r²SCAN+rVV10 gives W(CO)6 adsorbed on the clean Pt(111) surface (coverage 0.94 per nm², reacted: split into WC5O5 (on Pt) and CO (on Pt), 1 W-C bond opened) (remark: this method missed its lab check; other products may be lower) a reactive adsorption energy relative to the gas-phase molecule (negative = exothermic) of -4.03 eV.
DD-PBE0 on HSE06 geometries gives Ca_Sn in rutile tin dioxide (charge -1, spin 1/2, about Cs symmetry, nucleus: Sn with 6 O at 2.05 to 2.07 Å, 4.72 Å from the atom with the most spin, mean of 2 alike) (remark: the isotropic part lacks core polarization) an isotropic ¹¹⁹Sn hyperfine coupling constant A_iso of 15.8 MHz and an anisotropic ¹¹⁹Sn hyperfine coupling constant b (A∥ = a + 2b) of -0.99 MHz.
r2SCAN meta-GGA gives the 3C polytype of SiC (F-43m) with selenium substituting for 3.12% of the carbon at a dopant density of 1.5×10²¹ cm⁻³ (periodic neutral impurities, r2SCAN lattice of the undoped host) (remark: the same calculation in HSE06 missed its lab check) a Δm*_opt/m*_opt due to SOC (rigid-band undoped host, same electron count) of 0.0 %.
r²SCAN with HSE06 band edges + a polaron self-interaction correction gives Bi on Ba's site in rhombohedral BaTiO3 in R3m (remark: spin-orbit coupling matters here, and is left out; the host's gap is unsure) a trap level Et − Ev (+1/0) of 3.48 eV and a trap depth Ec − Et (+1/0) of 0.48 eV.
HSE06 on r²SCAN+rVV10 geometries predicts that polar Pca2₁ Hf0.5Zr0.5O2 with cation-site fractions of 3.12% Ge and 3.12% Ce (zero stress, single Hf15Zr15GeCeO64 SQS, homogeneous polarization switching via Pbcm, O ions crossing the cation planes) has a computed E_gap (at the transition state) of 3.97 eV.
LC-ωPBE-D3(BJ)/SMD//B3LYP-D4 predicts that the aqueous cleavage of the In-P bond of In(OH)2(H2O)-PH2 (a cluster model of InP) by acid hydrolysis with H3O⁺ (2 further explicit waters, etchant at 1 mol/L, hydrolysis) (remark: this method missed its lab check; the metal has fewer neighbors than in many solids, so may react far more easily than its film; the metal may hold too few waters; ωB97M-V's barriers on metals are below measured ones) has an activation free energy at 25 °C (largest rise from the reactants or any earlier minimum) of 71.0 kJ/mol and a log10 of the Eyring rate constant per bond (s⁻¹) at 25 °C and 1 M etchant of 0.3.
r2SCAN meta-GGA gives diffusion of In along the Rh(111)–α-quartz SiO2(0001) coincidence boundary, SiO2 being O-terminated (coincidence-site match of 13:4 surface cells, θ = 13.9°, SiO2 strain -1.5%, -1.5%) (remark: this method missed its lab check; an idealized interface; metastable, as the host can rebuild around the defect; may depend on the cell's width) an Em(In_i) along [-101], interstitial or interstitialcy of 1.53 eV and an Em(In_i) along [1-21], interstitial or interstitialcy of 1.53 eV.
r²SCAN ΔSCF on r²SCAN+rVV10 geometries predicts that a Br atom (in Br2Ti; bonded to Ti; one of 2 alike) of the adsorbed product of the step O-H* + O-TiBr3* → (O)2TiBr2* + HBr (earlier: TiBr4 binds at O-H and loses Br as HBr) on amorphous SiO2 with 4.1 OH per nm² (coverage 0.69 per nm²) (remark: not checked against measurements; one small patch, and a learned potential made the glass; the surface is metastable, as it has a lower form; the product may have lower forms) has a Br 3d5/2 XPS chemical shift referenced to the Br atom bonded to Ti in the free TiBr4 molecule of -0.86 eV, an initial-state term of ΔEB(Br 3d5/2) relative to Br attached to Ti in TiBr4 gas of -0.45 eV and a screening contribution to the Br 3d5/2 binding energy shift with respect to Br bound to Ti in gaseous TiBr4 of -0.41 eV.
r2SCAN meta-GGA gives Pd diffusing by the vacancy mechanism in titanium aluminum nitride (Ti2AlN) in P6_3/mmc (Al-site substitutional–vacancy pair, vacancy also on the Al site) a net atomic charge of Pd from Bader analysis, lowest-energy state of -1.97 e, a magnetic moment of Pd in the lowest-energy state of 0.03 μ_B, a defect relaxation volume in the ground state of 0.1 Å³, a d_min(Pd-Ti) in the lowest-energy configuration of 2.81 Å and a d_min(Pd-Al) in the lowest-energy configuration of 2.83 Å.
harmonic transition-state theory on RPBE//rev-vdW-DF2 gives the reaction Rh(cod)(Cp)* → Rh(cyclo[CCHCHCHCH])(cod)* + H* on Rh(211) precovered with 7.9 NH per nm² (1.78 nm² cell, cod: 1,5-cyclooctadiene) (remark: may be too fast, as any rise to the separated fragments isn't counted; the reactant is unbound in this method, so this means little) a base-10 logarithm of the forward reaction rate constant in s⁻¹ at 200 °C of 1.9, a base-10 logarithm of the forward reaction rate constant in s⁻¹ at 300 °C of 3.8 and a base-10 logarithm of the forward reaction rate constant in s⁻¹ at 400 °C of 5.1.
optB88-vdW//rev-vdW-DF2 predicts that the dissociation of adsorbed H2O into adsorbed OH and H on CH2CHCHCH2-precovered Mo(110) (1.8 CH2CHCHCH2 per nm²) (supercell area of 1.12 nm²) (remark: the same calculation in rev-vdW-DF2 missed its lab check on clean surfaces' barriers; the layer has a lower arrangement that the search missed) has an activation barrier relative to the adsorbed reactant of 0.36 eV, a reverse activation energy relative to the separately adsorbed products of 1.87 eV and a difference in gas-referenced transition-state energy between the covered and clean surfaces (covered − clean) of 0.04 eV.
LAK ΔSCF on r²SCAN geometries predicts that an In atom (neighbours O at 2.01, 2.15, 2.35, 2.36 and 2.50 Å; H at 1.76 Å; nearest metal Zn at 3.07 Å; 1.76 Å from the defect) at an O vacancy holding one H (charge -1; as H on metal; the missing O was bonded to 3 In and 1 Zn; nearest metals In at 1.9 Å, In at 2.1 Å, In at 2.6 Å, Zn at 2.7 Å and In at 2.9 Å) in amorphous In-Zn oxide (In:Zn = 2:1) (remark: not checked against measurements; a learned potential made the glass; it may ionize in a larger cell; metals trap two of the electrons, and in HSE06 such forms are almost never as stable as charge +1; without the cell's charged background, about 0.2 eV higher per unit of positive charge) has a ΔEB(In 3d) with respect to the pristine-film In average of -0.25 eV.
r²SCAN+rVV10 with HSE06 band edges gives interstitial C in GaAlSb2 in P-4m2 (an ordered alloy, in the growth that favours it most, with chemical potentials relative to the elements of 0 eV for C) (remark: a lower state may be missing; not checked against measurements) a defect formation energy at the valence band maximum (q = +1) of 3.80 eV, a defect formation energy at the valence band maximum (q = 0) of 3.99 eV, a defect formation energy at the valence band maximum (q = -1) of 4.89 eV, a defect formation energy at the valence band maximum (q = -2) of 5.86 eV and a ΔHf (EF = E_VBM + Eg/2) of 3.99 eV.
transition-state theory with Eckart tunneling on PW6B95-D3(BJ)//ωB97X-D3(BJ) predicts that the gas-phase abstraction Co(tmeda)Cl2 + OH → Co(CH3N(CH2)CH2CH2N(CH3)CH3)Cl2 + H2O (tmeda: tetramethylethylenediamine) (remark: not checked against measurements; spin-contaminated; a far lower saddle may exist; overstated, as the saddle lies below the reactants) has a common logarithm of the high-pressure limiting rate coefficient in cm³ molecule⁻¹ s⁻¹ at 100 °C of -9.3, a common logarithm of the high-pressure limiting rate coefficient in cm³ molecule⁻¹ s⁻¹ at 200 °C of -9.2, a common logarithm of the high-pressure limiting rate coefficient in cm³ molecule⁻¹ s⁻¹ at 300 °C of -9.5 and a common logarithm of the high-pressure limiting rate coefficient in cm³ molecule⁻¹ s⁻¹ at 400 °C of -9.9.
r²SCAN on r²SCAN+rVV10 geometries gives 2H-WSe2 (P63/mmc) with F on 2.08% of the Se sites (6.7×10²⁰ cm⁻³) (bulk layered crystal, periodic array of neutral dopants, at the undoped r2SCAN+rVV10 lattice, site symmetry m, no spin-orbit coupling) (remark: not checked against measurements; another form is close in energy, and other methods may prefer it) a change in energy on doping of the lowest component of the split majority-spin conduction band edge of -0.001 eV, a spectral weight (lowest level of the split CB edge, majority spin) of 83 %, a change in energy on doping of the second-lowest component of the split majority-spin conduction band edge of 0.194 eV and a majority-spin weight of the second-lowest level split from the CBM of 8 %.
rev-vdW-DF2//r²SCAN+rVV10 gives the removal of one surface atom as CuCl(g) on initially bare Cu2O(111), after adsorbing 7.3 HCl per nm² (1.24 nm² cell) (remark: not checked against measurements; a rebuilt layer, which a real surface needn't reach; an upper bound) a removal energy at the easiest site found, with any ligands taken from the surface of 2.48 eV.